First-principles data

According to DFT (r2SCAN), Sc4Ag2HgAl (space group R-3m) has a formation energy of -0.41 eV per atom.
According to hybrid DFT (HSE06), the niobium tin sulfide NbSn2S6 (space group P-31m) has a density of states within about 0.2 eV of the Fermi level of 0.179 states/eV per atom.
According to DFT (r2SCAN), Sn7S2Se2Te3 (space group R-3m) ((0001)-plane biaxial strain: -1.2%) has an energy relative to the unstrained cell of 1.872 meV/atom and a mean in-plane stress, positive in tension of -0.884 GPa.
According to DFT (r2SCAN), the rubidium lithium zirconium sulfide Rb2Li2ZrS4 (space group C2) (remark: doubtful: it includes the strain energy of another functional's geometry) has an energy relative to the C222 order with 100% unlike pairs of 119.3 meV/atom.
According to HSE12s, the gold zinc germanide Au4Zn4Ge (space group I4/mmm) has a density of states within about 0.2 eV of the Fermi level of 0.247 states/eV per atom.
According to TASK, NbRu4Co3 intermetallic (space group Cmm2) (P = 1.5 GPa) has a net magnetic moment of 0.55 μB per atom.
According to vdW-DF3-opt2, C2ZnN2Se2 (space group C2/m) (P = 0.5 GPa) has a calculated smallest direct gap of 1.884 eV.
According to r2SCAN+D3(BJ), C8H9NOS (space group P-1) (P = 3 GPa) has a hole mass (harmonic mean over directions) of 2.019 m_e.
At the DFT (r2SCAN) level, Li2HgSiSSe3 (space group Cm) (Cm-type order, 50% pairs of dissimilar atoms) shows a formation energy of -0.88 eV per atom.
According to optPBE-vdW, Ag8SbP2 (space group C2/m) has a volume of 19.6 Å³ per atom.
According to DFT (r2SCAN), the indium gallium zinc oxide InGaZnO4 (space group R3m) ((11-20)-plane biaxial strain: +3%) (remark: doubtful) has a hole mass (harmonic mean over directions) of 1.169 m_e.
According to PBEsol+SOC, NdPd2Ge2 (space group I4/mmm) has a density of states within about 0.2 eV of the Fermi level of 1.688 states/eV per atom, a largest spin moment on one atom of 3.025 μB and a largest orbital moment on one atom, in size of 2.926 μB.
According to DFT (r2SCAN), GeO2 (space group Pbca) (remark: doubtful) has a hole mass (harmonic mean over directions) of 3.687 m_e.
According to DFT (PBEsol), Cd2GeSe4 (space group I-4) has a hole mass (harmonic mean over directions) of 0.230 m_e and an energy relative to the Aem2 structure of -59.72 meV/atom.
In experiments on BaZrO3 (cubic perovskite, Pm-3m), the band gap is 5.3 eV. At the DFT (PBEsol) level, the barium zirconium oxide BaZrO3 (space group I4/mcm) shows a calculated band gap of 3.22 eV.
At the DFT (r2SCAN) level, Ta5W3 intermetallic (space group P4/mmm) (-0.8% uniaxial strain parallel to [001]) shows a volume of 17.1 Å³ per atom.
According to GFN1-xTB (tight binding), Pd8Li intermetallic (space group I4/mmm) has an elastic constant C44 of 38.06 GPa, a Poisson's ratio (Hill average) of 0.406, a longitudinal speed of sound in a polycrystal of 3.942 km/s, a transverse speed of sound in a polycrystal of 1.571 km/s and an elastic Debye temperature of 213.2 K.
At the MS1 level, the neptunium telluride NpTe (space group Pm-3m) shows a formation energy of -0.26 eV per atom.
At the DFT (r2SCAN) level, Nb4Mn intermetallic (space group I4/m) shows a volume of 16.5 Å³ per atom.
At the hybrid DFT (HSE06) level, Lu2S2Te (space group Immm) (at the lattice parameters of In2S2Te) shows a calculated band gap of 1.87 eV.
At the HISS level, CBr4N2S3 (space group Pna21) shows a calculated band gap of 2.58 eV.
At the DFT (PBEsol) level, the zinc titanium oxide ZnTi2O4 (space group Cmcm) (at the lattice parameters of ZnAl2O4) shows a reflectance at 589 nm of 45.77 %, a refractive index at 589 nm of 1.380, an extinction coefficient at 589 nm of 2.125, a refractive index at 193 nm of 2.345 and an extinction coefficient at 193 nm of 0.967.
According to DFT (r2SCAN), Nb2Pd3Ag intermetallic (space group P4mm) (at the lattice parameters of Hf2Pd3Ag) has a density of states within about 0.2 eV of the Fermi level of 0.688 states/eV per atom, an elastic constant C11 of 152.8 GPa, an elastic constant C12 of 175.7 GPa, an elastic constant C13 of 104.5 GPa, an elastic constant C33 of 216.6 GPa and an elastic constant C44 of 56.73 GPa.
At the DFT (PBEsol) level, Sr3Rh7Cu2 intermetallic (space group R-3m) (P = 5 GPa) shows a density of states within about 0.4 eV of the Fermi level of 1.130 states/eV per atom.